Calculations on a surface Ti atom (bonded to 3 O, and to 2 F of the adsorbate; 1.0 Å above the adsorbate-free surface's top heavy atom) beside reacted SF6 (split into F4S (with no bond to the surface) and 2 × F (on Ti)) on (111)-oriented TiN with O on every N site of the next growth layer and H attached to one of every three such O atoms (surface coverage 1.08 nm⁻²) with PBEsol ΔSCF on r2SCAN+rVV10 geometries (remark: its lab check passed, but had no case like this; an idealized termination; other products may be lower) yield a Ti 2p3/2 binding energy shift relative to the substrate peak of 1.56 eV.
With r2SCAN ΔSCF on r2SCAN+rVV10 geometries, we obtain for a surface Ti atom (bonded to F and 5 O; 1.8 Å below the surface's top heavy atom; one of 6 alike) of fluorinated rutile TiO2(110) with terminal and bridging F coverages of 5.2 and 5.2 nm⁻² (remark: its lab check passed, but had no case like this; one of several forms of this termination; the surface is metastable, as it has a lower form; less sure for a transition metal in a compound) a Ti 2p3/2 binding energy shift relative to the substrate peak of 0.32 eV, a Ti 2p3/2 initial-state shift vs. the substrate line of -0.05 eV and a Ti 2p3/2 core-level shift from the substrate line (final-state part only) of 0.37 eV.
Calculations on a surface Ti atom (bonded to 8 Si, and to N of the adsorbate; 0.1 Å below the adsorbate-free surface's top heavy atom) beside adsorbed atomic N on bare C54-phase TiSi2(001) (surface coverage 0.64 nm⁻²) with PBEsol ΔSCF on r2SCAN+rVV10 geometries (remark: its lab check passed, but had no case like this; the thin slab distorts; the surface is metastable, as it has a lower form) yield a Ti 2p3/2 binding energy shift relative to the substrate peak of 0.50 eV.